Computed values

According to PBEsol on r2SCAN+rVV10 geometries, a polar tetragonal (P4mm) PbZr$_{0.5}$Ti$_{0.5}$O$_{3}$(001) slab between the (001) faces of two short-circuited palladium electrodes (17 cation planes, (Zr,Ti)O$_{2}$-terminated ordered alloy, face-centred cubic Pd strained to fit the film, abrupt monodomain) (remark: the same calculation in r2SCAN+rVV10 missed its lab check; sensitive to spin; includes any change in the interface's bonding) has an n-type SBH difference between polarization states (away from minus toward the electrode) of 1.08 eV.

According to r2SCAN on r2SCAN+rVV10 geometries, the reaction Si-Si + H2 → Si-H + H-Si of one molecule with one Si-Si bond in Si$_{40}$O$_{70}$ model of amorphous SiOₓ with x = 1.75 (for a typical Si–Si bond of 2.35 Å, with 3 O and 1 Si neighbors on the attacked atom and 3 O and 1 Si on the leaving atom, whose other bonds make angles of 105°, 112° and 116° with this bond) (remark: not checked against measurements; the glass is a bond-switching model) has a pre-reactive complex energy relative to the separated reactants (free molecule and empty glass) of -0.02 eV.

At the r2SCAN meta-GGA level, polar Pca2₁ Hf$_{0.5}$Zr$_{0.5}$O$_{2}$ with cation-site Ta and anion-site N fractions of 12.5% and 6.25% respectively (σ = 0, single SQS configuration, Hf$_{14}$Zr$_{14}$Ta$_{4}$O$_{60}$N$_{4}$) (remark: not checked against measurements) shows a calculated electronic band gap (counting any defect levels) of 3.53 eV.

According to r2SCAN meta-GGA, an O atom (bonded to 1 Ga and 2 Zn; 3.16 Å from the defect) at an O vacancy with one H 2.1 Å away (charge -1; as H on metal; the missing O was bonded to 1 Ga and 3 Zn; the metals nearest to the vacant site are Ga at 1.5 Å, Zn at 1.7 Å, Zn at 1.8 Å, Zn at 2.0 Å and Zn at 3.3 Å) in amorphous InGaZnO_x (In/Ga/Zn molar ratio 1/1/2) (remark: such values missed their lab check; a learned potential made the glass; it may ionize in a larger cell; metals trap two of the electrons, and in HSE06 such forms are almost never as stable as charge +1) has an oxygen-17 quadrupolar coupling C_Q of 5.60 MHz and a η (EFG) of 0.17.

According to transition-state theory on r2SCAN+rVV10 with PBEsol's prefactor, a single Au adatom at a close-packed step of Rh(100) (remark: this method missed its lab check on barriers; the program warned about an electronic state; the slab's magnetism may be an artefact) has a single-path hop rate of a step-attached adatom along the step foot at 25 °C of 650000 s⁻¹, a single-path hop rate of a step-attached adatom along the step foot at 100 °C of 1.4e+07 s⁻¹, a single-path hop rate of a step-attached adatom along the step foot at 250 °C of 4.4e+08 s⁻¹ and a single-path hop rate of a step-attached adatom along the step foot at 400 °C of 3e+09 s⁻¹.

According to RPBE on r2SCAN geometries, the point defect Cu$_{Al}$ in trigonal Ni$_{2}$Al$_{3}$ in P$\bar{3}$m1, no. 164 (lowest of the nonequivalent sites, elemental-reference or zero-vacancy-energy bounds for the rich limits, equilibrium with other compounds disregarded) (remark: not checked against measurements) has a Cu impurity formation energy in the Ni-rich limit, referenced to bulk Cu of 0.22 eV and a Cu impurity formation energy in the Al-rich limit, referenced to bulk Cu of 1.22 eV.

According to rev-vdW-DF2//r2SCAN+rVV10, the etch step (*Si)2(*SiCl)SiCl + CF3(g) → (*Si)(*SiCl)SiCl(CF3) + *Si• (CF3• breaking the Si-Si back bond) on (2×1) Si(100) with one chlorine atom chemisorbed on each atom of the surface dimers (periodic slab with a lateral area of 1.18 nm²) (remark: not checked against measurements) has a reactant adsorption energy (negative if bound) of -0.12 eV and an energy of the product state with respect to the non-interacting reactants of -0.22 eV.

At the GGA-PBEsol level, Mg/Ta co-substituted Hf$_{0.5}$Zr$_{0.5}$O$_{2}$ (monoclinic, P21/c) with cation fractions of 3.12% and 6.25%, respectively (σ = 0, single SQS configuration, Zr$_{15}$Hf$_{14}$Ta$_{2}$MgO$_{64}$) (remark: not checked against measurements) shows a shortest edge length of the pseudo-cubic unit cell of 5.098 Å, an intermediate pseudocubic lattice parameter of 5.180 Å and a max(a$_{pc}$, b$_{pc}$, c$_{pc}$) of 5.275 Å.

At the HSE06 hybrid DFT level, N_i near the SiO$_{2}$/Si$_{3}$N$_{4}$ interface (on the a-Si$_{3}$N$_{4}$ side, 5.9 Å from interface 1, bonds to Si: 3 at charge +1, 3 at charge -1) (remark: one site in one model; the glass itself may hold the carrier; the defect moves or rebonds away from this site; this method missed its lab check) shows a trap energy E$_{T}$ − E$_{V}$ for the +1/0 transition, with respect to the a-Si$_{3}$N$_{4}$ valence band of 0.77 eV, an energy from the +1/0 transition level up to the amorphous Si$_{3}$N$_{4}$ CBM of 3.67 eV, a trap energy E$_{T}$ − E$_{V}$ for the +1/0 transition, with respect to the a-SiO$_{2}$ valence band of 3.18 eV and an energy from the +1/0 transition level up to the amorphous SiO$_{2}$ CBM of 4.29 eV.

According to LC-ωPBE-D3(BJ)/SMD//B3LYP-D4, the aqueous cleavage of the Si-N bond of SiF2-NH in the ring SiF2NH(SiH2NH)3 (a cluster model of silicon nitride) by acid hydrolysis with H3O⁺ (3 further explicit waters, etchant at 1 mol/L, associative path) (remark: this method missed its lab check; ωB97M-V's Si-N barriers are far below those from measured etch rates) has a largest free energy barrier at 25 °C measured from the reactants or any preceding minimum of 53.7 kJ mol⁻¹ and a log10 k (Eyring, per bond, k in s⁻¹, 25 °C, 1 M etchant) of 3.4.

At the PBEsol on r2SCAN geometries level, interstitially incorporated Nb in amorphous Ru$_{50}$Ti$_{50}$ (optimized from starting points in the largest free-volume pockets, avg. over sites) (remark: not checked against measurements; a learned potential made the glass) shows a solution energy with bulk niobium as the reference state of 0.21 eV and a solution energy at the saddle point of the lowest-barrier hop, relative to bulk Nb of 1.53 eV.

At the HSE06 hybrid DFT level, the point defect Zn$_{Hf}$ in HfZrO$_{4}$ in Pc, no. 7 (polar orthorhombic phase, Hf and Zr in alternate (001) planes, charge -1, spin 1/2, about C1 symmetry, nucleus: Zn with 6 O at 2.09 to 2.26 Å, part of the defect, 2.09 Å from the atom with the most spin) (remark: this charge is never the stable one) shows a Voronoi spin population of the atom of -0.003 electrons, an atomic s spin population ρ$_{s}$ (PAW sphere) of -0.004 electrons, a N$_{p}$↑ − N$_{p}$↓ in the atom's PAW sphere of -0.004 electrons and a d-orbital spin population in the atom's PAW sphere of 0.004 electrons.

According to r2SCAN meta-GGA, the Al$_{Si}$–N$_{O}$ center in zircon-type ZrSiO$_{4}$ (defect charge +3, C1 point symmetry) has a bond length r(N–O) in the defect centre of 1.163 Å and a net spin magnetic moment of 1 Bohr magnetons.

According to r2SCAN+rVV10, the reaction PH3(g) + Cl* → PH2* + HCl(g) (exchange with a surface group; the two bonds swap partners) at a surface Sn atom next to Ge on Cl-covered Ge(001)-2×1 (2.56 nm² cell) has a ZPE correction to the activation barrier, relative to the adsorbed state of -0.11 eV, a difference in zero-point energy between the transition state and the separated reactants of -0.03 eV, a zero-point vibrational energy (ZPVE) correction to the adsorption energy of the reactant before it reacts of 0.08 eV and a ΔZPE of reaction (separated reactants → separated products) of -0.02 eV.

According to LAK on r2SCAN geometries, an O atom (bonded to 3 In and 1 Zn at 1.98 to 2.27 Å) in amorphous In-Ga-Zn oxide (In:Ga:Zn = 5:1:3) (defect-free, quenched sample 6) (remark: such values missed their lab check; a learned potential made the glass) has an oxygen-17 quadrupolar coupling C_Q of -2.21 MHz.

According to (RPA+rSE)@PBEsol//r2SCAN+rVV10, the reaction HBr(g) → HBr(surface, split or whole) on SrO-terminated tetragonal SrTiO$_{3}$ (001), originally clean, after adsorbing 7.4 HBr per square nanometre (lateral cell area of 1.21 nm²) (remark: not checked against measurements; a rebuilt layer, which a real surface needn't reach; rSE may overbind here) has an integral reaction energy at this coverage, averaged from zero coverage of -1.82 eV.

According to GGA-PBEsol, the band of the Si-N stretch of NH2 bonded to Mo and Si (one mode per cell) at the reacting site after the step Mo(CO)6 → Mo(CO)5* + CO on β-Si$_{3}$N$_{4}$(0001) functionalized with NH$_{2}$ at 6.0/nm² and NH at 6.0/nm² (lateral cell size 1.5 nm²) (remark: such values missed their lab check in r2SCAN+rVV10; the product may have lower forms) has a ν̃_harm of 774 cm-1.

According to r2SCAN with semicore states, an O atom (bonded to 1 In and 2 Ga at 1.80 to 2.09 Å) in amorphous In-Ga-O with In:Ga = 3:1 (sample 7, generated by quenching, no defect introduced) (remark: such values missed their lab check; a learned potential made the glass) has an oxygen-17 quadrupolar coupling C_Q of 3.89 MHz.

At the RPBE on rescaled PBEsol geometries level, a free-standing [110] nanowire (d = 1.74 nm) of cubic CoAl in Pm$\bar{3}$m, no. 221 (modeled as a periodic Al$_{42}$Co$_{42}$ cell of 84 atoms) (remark: this method missed its lab check on elements' work functions) shows a Φ of 4.19 eV.

According to r2SCAN+rVV10, In single atom on free-standing 1L 1H-MoS$_{2}$ with an opposite-face S divacancy at minimum separation, at 6% biaxial tensile strain (transition-state structure for through-plane migration across the sheet) (remark: the saddle is unconfirmed) has a distance from the sheet's mid-plane of 0.00 Å, a net atomic charge of In from Bader analysis of 0.19 e, a Hirshfeld magnetic moment of In of 0.15 Bohr magnetons, a total spin magnetic moment of 3 Bohr magnetons, a shortest In–Mo distance d$_{min}$ of 2.60 Å and an E$_{def}$ of the sheet of 1.20 eV.

At the r2SCAN+rVV10 level, the reaction Si-Si + HBr → Si-Br + H-Si of one molecule with one Si-Si bond in H$_{12}$Si$_{108}$ model of a-Si:H with 10% H (at one 2.33 Å bond picked for a low transition state, with the attacked Si bonded to 4 Si, and the leaving Si to 4 Si at angles of 89°, 111° and 134° to the bond, at the transition state) (remark: a learned potential made the glass; other bonds change too; the attacked bond doesn't fully break) shows a wavenumber of the imaginary mode with the remaining glass immobilised of 354 cm-1, an interatomic distance between the attacked and leaving silicon atoms of 2.51 Å, a distance of the molecule's bromine atom from the attacked silicon atom of 3.19 Å, an interatomic distance between the reacting molecule's Br and the migrating H of 2.02 Å and a Si(leaving)–H(transferred) distance of 1.76 Å.

At the rev-vdW-DF2//r2SCAN+rVV10 level, the etch reaction 1/2 Ga2O3(s) + 3 HCl(g) + NMe3(g) → GaCl3(NMe3)(g) + 1.5 H2O(g) of bulk Ga2O3 in C2/m (remark: only r2SCAN+rVV10 has a lab check's verdict) shows an overall reaction energy per atom removed of -1.76 eV.

According to r2SCAN meta-GGA, diffusion of C along the coincidence interface between Cu(111) and N-terminated TiN(111) (4:3 heterointerface supercell, azimuthal angle 30°, misfit strain of -2.4% and -2.4% accommodated in TiN) (remark: this method missed its lab check; an idealized interface) has an energy of C in the substitutional position above its ground-state configuration there of 0.00 eV and an interstitial C energy relative to the most stable C site there of 0.03 eV.

According to r2SCAN+rVV10, the band of the rock of CH3 bonded to N (mixed with the antisymmetric N-C stretch of CH3 bonded to N; the 3rd highest in wavenumber of 3 such; one mode per cell) at the reacting site after the step SiMe3(NMe2) → SiMe3* + NMe2* on Ag(111) (clean) (lateral cell size 1.2 nm²) (remark: the product may have lower forms) has a portion of the band attributable to the stated motion of 55 %.

At the r2SCAN meta-GGA level, the P$_{Ge}$–V$_{Ge}$ center in zinc-blende SiGe (ordered alloy, total magnetic moment 0 μB for q = +1 and 1 μB for q = 0, metastable configuration for q = 0) (remark: the same atoms are lower as another defect; such energies were too low in their lab check) shows a vertical optical emission energy, conduction band to defect, charge +1 before capture of 0.65 eV and a Franck-Condon photoionization energy for hole release from charge +1 of 0.12 eV.

At the rev-vdW-DF2 level, the reaction Cu(hfac)(cod)* + O* → Cu(cyclo[CH2CH2CHCHCH2CHCHCH])(hfac)* + OH* on Cu(111) (cod: 1,5-cyclooctadiene, hfac: hexafluoroacetylacetonate) (remark: this method missed its lab check; a lower minimum lies just before the saddle) shows an activation energy relative to the separately adsorbed reactants of 0.60 eV.

According to harmonic transition-state theory on optB88-vdW//rev-vdW-DF2, the elementary step SiH$_{3}$Cl* → SiH$_{3}$* + Cl* on Si-terminated MoSi$_{2}$(112) (tetragonal phase) at an initial Cl* coverage of 8.1 nm⁻² (simulation cell of 1.24 nm² in the surface plane) (remark: the same calculation in rev-vdW-DF2 missed its lab check on clean surfaces' barriers; the layer has a lower arrangement that the search missed; the surface itself rearranges; may include a further rebuilding of the surface) has a log10 of the reactive sticking coefficient at 300 °C, neglecting site blocking by the layer of -22.3.

At the r2SCAN+rVV10 level, a single Cr atom adsorbed on Os(0001) (remark: functionals disagree on its spin) shows a nearest-neighbour distance to Os at the preferred adsorption site of 2.55 Å, an elevation above the unadsorbed surface's outermost atom at the energetically lowest site of 1.97 Å, a q$_{Bader}$ at the most stable adsorption site of 0.71 e, an adatom local spin magnetic moment, magnitude, by Hirshfeld analysis at the energetically most favorable site of 3.83 Bohr magnetons and an energy of the hcp hollow relative to the fcc hollow of -0.173 eV.

At the HISS level, the point defect Ag$_{In}$ in bixbyite In$_{2}$O$_{3}$ (6-fold O-coordinated In site, mean distance 2.19 Å, total magnetic moment 0 μB for q = 0 and 1 μB for q = -1) (remark: this method missed its lab check) shows an E(-/0) - E$_{VBM}$ of 2.15 eV and an E$_{CBM}$ - E(-/0) of 1.40 eV.

At the ωB97M-V//ωB97X-D3(BJ) level, gaseous CoCp(PF3) (name: (cyclopentadienyl)(trifluorophosphine)cobalt) shows a Co 3d character of the vertically ionized orbital of 93 %, a C 2p character of the vertically ionized orbital of 4 % and an RMS radius of the orbital vacated by vertical ionization of 0.9 Å.

According to ωB97M-V//PBE0-D3(BJ), the gas-phase reaction Sr(Me-amd)2 + H2O → Sr(OH)(Me-amd) + HMe-amd (Me-amd: N,N'-dimethylacetamidinato) (remark: not checked against measurements; the saddle lies below the separated products; the reactants first form a complex; the barrier from the reactants' complex may be much higher) has a G$_{TS}$ − ΣG(separated reactants) at 298 K and 1 bar, one step of -29 kJ mol⁻¹, a G$_{TS}$ − ΣG(separated reactants) at 500 K and 1 bar, one step of -1 kJ mol⁻¹ and a G$_{TS}$ − ΣG(separated reactants) at 700 K and 1 bar, one step of 27 kJ mol⁻¹.

At the r2SCAN+rVV10 level, SrTiO$_{3}$ (perovskite, 8 f.u. cell, 4 Ca in place of Sr) ((111) thin film with +2% in-plane biaxial strain, single quasirandom configuration, P1 space group) (remark: not checked against measurements) shows a mean of the two in-plane principal stresses (tension taken as positive) of 6.5 GPa.